Simulation summary

According to PBEsol+SOC, CrFe2Ni (P4/mmm) (at p = 2.5 GPa) (remark: doubtful) has an average DOS within approximately ±0.2 eV of the Fermi level of 0.583 states/eV per atom, a maximum local spin moment of 2.331 Bohr magnetons and a magnitude of the largest atomic orbital magnetic moment of 0.052 Bohr magnetons.